compound; symmetry; system; method; largest long-time local moment (z component, paramagnetic DMFT) [μ_B]; largest DMFT instantaneous on-site magnetic moment (z component) [μ_B]
Y3NiAlSe7; #173; double counting: fixed, bands: r2scan, kelvin: 600; r²SCAN+DMFT at 600 K with a fixed double counting, paramagnetic; 1.19; 1.36
Fe5(PO4)4; #2; double counting: following, bands: pbesol, kelvin: 600; PBEsol+DMFT at 600 K, paramagnetic; 4.79; 4.81